Simulation summary

Within RPBE//r²SCAN+rVV10, the etch step (*O)SiF3 + CF4(g) → *OCF3 + SiF4(g) (CF4 breaking the last Si-O back bond; once the site has reacted with 1 HF) on amorphous SiO2 with 4.1 F per nm² (at the Si that starts bonded to F at 1.56, F at 1.57, F at 1.57 and O at 1.61 Å, whose 1.61 Å bond breaks, 1.45 nm² cell) (remark: r2SCAN+rVV10 missed its lab check on barriers; one patch of a glass that a learned potential made; one site of one small amorphous model; the surface is metastable, as it has a lower form) is found to have a ΔE‡ relative to the adsorbed reactants of 3.63 eV, an E_TS (relative to separated reactants) of 3.80 eV, a reverse activation energy relative to the adsorbed products of 3.45 eV and a maximum energy increase from any state to any later state along the reaction path, counting desorption of 3.80 eV.
Within rev-vdW-DF2//r²SCAN+rVV10, the reaction SiH2Cl2(g) → SiH2Cl* + Cl* (dissociative adsorption; the two halves go to the two atoms of one dimer) at whichever two nearby dimer atoms give the lowest path (bare Si and bare Si) on clean Si(001)-2×1 (2.36 nm² cell) (remark: r2SCAN+rVV10 missed its lab check on barriers) is found to have a forward reaction barrier from the adsorbed state of 0.10 eV, a TS energy vs. separated reactants of -0.34 eV, an activation energy for the back reaction of 1.82 eV and an overall reaction barrier, maximum energy rise from any state to a subsequent state of 0.10 eV.
The reaction N-Hf(NEtMe)3* + N2H4 → N-Hf(NEtMe)2(NHNH2)* + HNEtMe (co-reactant's ligand exchange; following N-H* + Hf(NEtMe)4 → N-Hf(NEtMe)3* + HNEtMe; the grafted Hf is bonded to one NH and one NH2 of the surface) on β-Si3N4(0001) surface with 6.0 NH2/nm² and 6.0 NH/nm² (1.50 nm² supercell) was studied in ωB97M-V//r²SCAN+rVV10 (remark: r2SCAN+rVV10 missed its lab check on barriers; a higher saddle may lie on the way), where its forward reaction barrier from the adsorbed state equals 1.18 eV, its TS energy vs. separated reactants equals 0.42 eV and its reverse activation energy from the adsorbed products equals 0.73 eV.
Within ωB97M-V//r²SCAN+rVV10, the reaction SiH2Cl2(g) → SiH2Cl* + Cl* (dissociative adsorption) at the two atoms of one dimer (bare Ge and bare Ge) on otherwise H-covered Si(001)-2×1 (2.36 nm² cell) (remark: r2SCAN+rVV10 missed its lab check on barriers) is found to have a forward reaction barrier from the adsorbed state of 0.42 eV, a TS energy vs. separated reactants of -0.10 eV, an activation energy for the back reaction of 1.69 eV and an overall reaction barrier, maximum energy rise from any state to a subsequent state of 0.42 eV.